{"formula": "CaAgP", "sg": "P21/m", "xc": "r2SCAN shifted to the HSE06 gap", "theoretical onset above band gap [eV]": 0.43, "onset of direct absorption at 10 per μm [eV]": 1.87, "direct absorption at 589 nm [per μm]": 11, "efficiency of an ideal solar cell 0.5 μm thick by direct absorption [%]": 14.9}
{"formula": "Bi2O2ICl", "sg": "P4mm", "xc": "r2SCAN+rVV10 shifted to the HSE06 gap", "theoretical onset above band gap [eV]": 0.77, "onset of direct absorption at 10 per μm [eV]": 3.93, "direct absorption at 589 nm [per μm]": 0.00, "efficiency of an ideal solar cell 0.5 μm thick by direct absorption [%]": 2.9}
{"formula": "monoclinic Tl2CrHf2S6", "sg": "C2/m", "xc": "r2SCAN shifted to the HSE06 gap", "theoretical onset above band gap [eV]": 0.13, "onset of direct absorption at 10 per μm [eV]": 1.60, "direct absorption at 589 nm [per μm]": 17, "efficiency of an ideal solar cell 0.5 μm thick by direct absorption [%]": 29.6}
{"formula": "tetragonal K2SrOsO6", "sg": "I4/m", "xc": "r2SCAN shifted to the HSE06 gap", "theoretical onset above band gap [eV]": 0.43, "onset of direct absorption at 10 per μm [eV]": 3.08, "direct absorption at 589 nm [per μm]": 0.00, "efficiency of an ideal solar cell 0.5 μm thick by direct absorption [%]": 8.9}